Computed values

compound, space group, theory, result, experiment
CdCl2-type FeCl2, -, r²SCAN, density 3.13 g/cm³; energy above competing phases -127 meV/atom; cohesive energy 3.52 eV/atom, "density = 3.16 g/cm³ (hexagonal, 298 K), cohesive energy = 3.47 eV per atom (heats of formation)"
K4CrSe2Cl3, R-3m, r2SCAN+rVV10, density 2.97 g/cm³; energy above competing phases 45 meV/atom; cohesive energy 3.46 eV/atom, -
MnO2, R-3m, r2SCAN+U, density 4.37 g/cm³; energy above competing phases 52 meV/atom, "MnO2 (pyrolusite, P42/mnm): density = 5.08 g/cm³"
TlTe, I4/mcm, r²SCAN, density 8.17 g/cm³; energy above competing phases -2 meV/atom; cohesive energy 2.46 eV/atom; states at Fermi level 0.30 per eV per atom, density = 8.42 g/cm³ (tetragonal)
ScIrSn, P-62m, GGA-PBE, density 10.30 g/cm³; energy above competing phases -85 meV/atom; cohesive energy 5.66 eV/atom; states at Fermi level 0.52 per eV per atom, -
Rb2CuTi2F12, P21, r2SCAN+U, density 3.69 g/cm³; energy above competing phases 29 meV/atom, -
YbCoGa5, P4/mmm, r²SCAN, density 8.33 g/cm³; energy above competing phases -15 meV/atom; cohesive energy 3.41 eV/atom; states at Fermi level 0.39 per eV per atom, -
CuC2NH2I, P-1, r2SCAN+rVV10, density 3.71 g/cm³; energy above competing phases 192 meV/atom; cohesive energy 4.41 eV/atom, -
MnNi2P2, P-3m1, r2SCAN+rVV10, density 6.07 g/cm³; energy above competing phases 77 meV/atom; cohesive energy 4.59 eV/atom; states at Fermi level 0.46 per eV per atom, -
FeNbCl6, P-1, r2SCAN+U, density 3.24 g/cm³; energy above competing phases 76 meV/atom, -
MnCoB, Ima2, r²SCAN, density 7.47 g/cm³; energy above competing phases 84 meV/atom; cohesive energy 5.01 eV/atom; states at Fermi level 0.41 per eV per atom, -
BiVO4, P3121, GGA-PBE, density 4.86 g/cm³; energy above competing phases 23 meV/atom; cohesive energy 5.36 eV/atom, "BiVO4 (pucherite, Pbcn): density = 6.57 g/cm³ (calculated from X-ray cell)"